DFT results

compound	space group	system	functional	out-of-plane strain ε⊥ for the (0001) orientation [%]
HgTe	P3221	+1.5% biaxial strain in the (0001) plane	DFT (PBEsol)	-1.333
Cd₂SeTe	P3m1	biaxially strained by +2.4% in the (0001) plane	DFT (PBE)	-1.848
NiAs-type aluminium phosphide	-	biaxially strained by +1% in the (0001) plane	DFT (PBEsol)	-0.652
MoS₈Ta₂W	P3m1	biaxially strained by -0.5% in the (0001) plane	PBE+D3(BJ)	0.117
SrCd2As2	P-3m1	-1.2% biaxial strain in the (0001) plane	DFT (PBEsol)	0.855
ferroelectric LiTaO3	R3c	+2.4% biaxial strain in the (0001) plane	DFT (PBE)	-1.308
MoRu	P-6m2	+0.8% biaxial strain in the (0001) plane	DFT (PBEsol)	-0.514
S₂Se₂TeZn₅	R3m	biaxially strained by -0.8% in the (0001) plane	DFT (PBEsol)	0.517
Co₂Ir	P3̄m1	biaxially strained by +1.6% in the (0001) plane	DFT (PBEsol)	-1.108
K2PtC2	P-3m1	+1% biaxial strain in the (0001) plane	DFT (PBE)	-0.059
Hf₂S₁₀SnZr₂	P3̄m1	biaxially strained by +1.5% in the (0001) plane	PBE+D3(BJ)	-0.725
BiFe₂O₆Ti	R3	biaxially strained by +1.5% in the (0001) plane	DFT (PBEsol)	-1.856
AgCo	P3m1	biaxially strained by -0.5% in the (0001) plane	DFT (PBEsol)	0.406
PtSSe₃V	P3m1	biaxially strained by -0.8% in the (0001) plane	PBE+D3(BJ)	1.033
TaN (tantalum mononitride)	P6₃/mmc	biaxially strained by -1.5% in the (0001) plane	r2SCAN meta-GGA	0.568
AgAl₃Ni	P3m1	biaxially strained by +3.6% in the (0001) plane	DFT (PBE)	-1.337
AlGa₂N₃	R3	biaxially strained by +1.2% in the (0001) plane	DFT (PBE)	-0.560
Ag₃AsSe₃	R3c	biaxially strained by +1.5% in the (0001) plane	DFT (PBEsol)	-2.052
In4Ga4SSe7	P3m1	+1.5% biaxial strain in the (0001) plane	r²SCAN+D3(BJ)	-0.908
N₄Ti₃Zr	R3̄m	biaxially strained by -0.8% in the (0001) plane	DFT (PBEsol)	0.617
Hf₂Se₆Zr	P3̄m1	biaxially strained by -1.2% in the (0001) plane	PBE+D3(BJ)	0.466
A-type lanthana	-	biaxially strained by +0.5% in the (0001) plane	DFT (PBE)	-0.601
As₃GaIn₂	P3m1	biaxially strained by +3% in the (0001) plane	DFT (PBEsol)	-1.722
InO₆Sc₃	R3	biaxially strained by +2% in the (0001) plane	DFT (PBE)	-1.765
WMo2	P-3m1	+3.6% biaxial strain in the (0001) plane	r2SCAN meta-GGA	-2.854
FePd (iron palladium)	P6₃/mmc	biaxially strained by +2% in the (0001) plane	DFT (PBEsol)	-1.313
B₂Ni₁₃Y₃	P6/mmm	biaxially strained by +0.5% in the (0001) plane	DFT (PBEsol)	-0.347
InN₅Sc₄	R3̄m	biaxially strained by +3% in the (0001) plane	r2SCAN meta-GGA	-1.347
HgZnSe2	P3m1	+1.6% biaxial strain in the (0001) plane	r2SCAN meta-GGA	-1.198
FeIn₂MnO₆	P6̄m2	biaxially strained by +1.5% in the (0001) plane	DFT (PBEsol)	-1.569
N₃NbTi₂	P3̄m1	biaxially strained by +2.4% in the (0001) plane	DFT (PBEsol)	-1.995
AlGa₂InSb₄	R3m	biaxially strained by -3% in the (0001) plane	r2SCAN meta-GGA	1.550